Simulation summary

tetragonal Na₂AgBiS₄ (P4̄2c, No. 112), P4̄ site ordering, fraction of unlike pairs = 67%; PET-OMAD-S (machine-learned potential); elastic Debye temperature: 153.9 K